DFT (r2SCAN) run on Mo6Nb3TaW2 (Immm) finished: intensity reflection coefficient at 450 nm = 61 %, intensity reflection coefficient at 550 nm = 59 %, intensity reflection coefficient at 633 nm = 61 %, intensity reflection coefficient at 650 nm = 61 %
r2SCAN+rVV10 run on potassium pyruvate (C3H3KO3) (P21/c) finished: theoretical band gap = 2.82 eV
r2SCAN+rVV10 run on TlAuThTe3 (Cmcm) finished: enthalpy of formation = -0.87 eV atom⁻¹
DFT (r2SCAN) run on SrCaPdAg (Amm2) finished: volume-specific absorption cross-section σ_abs/V of a small sphere in H₂O (400–700 nm) = 34 μm²/μm³, volume-specific absorption cross-section σ_abs/V of a small sphere in H₂O (700–1350 nm) = 7.5 μm²/μm³
DFT (r2SCAN) run on BiFLa2N (I-4m2) finished: partial DOS of La 5d states at E_F per eV and La atom = 0.062, partial DOS of La 4f states at E_F per eV and La atom = 0.024, partial DOS of Bi 6s states at E_F per eV and Bi atom = 0.011, partial DOS of Bi 6p states at E_F per eV and Bi atom = 0.56, partial DOS of N 2p states at E_F per eV and N atom = 0.050, partial DOS of F 2p states at E_F per eV and F atom = 0.003
r2SCAN+rVV10 run on Zn(HSeO3)2·4H2O (C2/c) finished: shortest H–O distance = 0.98 angstrom, shortest Se–O distance = 1.68 angstrom, shortest Zn–O distance = 2.02 angstrom
r2SCAN+U run on CoGeNiO4 (P4122) finished: effective mass of holes in the a–b plane = 4.6 mₑ, m_h* (∥ c) = 1.6 mₑ
r2SCAN+U run on CrO12SbSe4 (P21/c) finished: hydrostatic pressure coefficient of the energy gap = 50.9 meV/GPa, theoretical band-gap deformation potential dE_g/d ln V = -2.37 eV, theoretical logarithmic volume derivative of the minimum direct bandgap = -2.26 eV, d ln μ/d ln V of the magnetic moment μ = 0.03, inverse volume compressibility = 46.5 GPa
r2SCAN shifted to the HSE06 gap run on ClO4PbRe (Pmn21) finished: direct optical absorption onset E_onset at 1 μm⁻¹ = 4.72 eV, theoretical E_onset − E_g = 0.17 eV, direct optical absorption onset E_onset at 10 μm⁻¹ = 4.77 eV, direct absorption coefficient at 589 nm = 0.00 per μm, η_max of an ideal 0.5 μm thick solar cell (direct transitions only) = 0.0 %
DFT (r2SCAN) run on GaS4Se4Ti4 (F-43m) finished: mean atomic volume = 21.4 Å3/atom
hybrid DFT (HSE06) run on K3Na2TiF9 (P-3m1) finished: theoretical band gap = 4.63 eV
DFT (r2SCAN) run on C4Ta3Zr (I4/mmm) finished: ε_1 at 633 nm = -5.6, imaginary dielectric function ε_2(633 nm) = 6.5